Simulation summary

## InGaZnO$_{4}$ (amorphous, quench rate = 270 K/ps), O atom (bonded to 2 Ga and 2 Zn at 1.88 to 2.43 Å), sample 4, generated by quenching, no defect introduced
r²SCAN with semicore states results
remark: such values missed their lab check; a learned potential made the glass
electric quadrupole coupling constant C_Q of the O-17 nucleus: 4.58 MHz

## amorphous 1:1:4 indium-gallium-zinc oxide, O atom (bonded to 1 Ga and 2 Zn; to 1 Ga and 3 Zn without the defect; 2.65 Å from the defect) at an O vacancy holding one H (charge -1; as H on metal; the missing O was bonded to 1 In, 1 Ga and 2 Zn; nearest metals Zn at 1.6 Å, In at 1.6 Å, Zn at 2.1 Å, Zn at 2.4 Å and Ga at 2.9 Å)
r²SCAN results
remark: such values missed their lab check; a learned potential made the glass; it may ionize in a larger cell; metals trap two of the electrons, and in HSE06 such forms are almost never as stable as charge +1
electric quadrupole coupling constant C_Q of the O-17 nucleus: -2.75 MHz
electric-field-gradient (EFG) asymmetry η: 0.57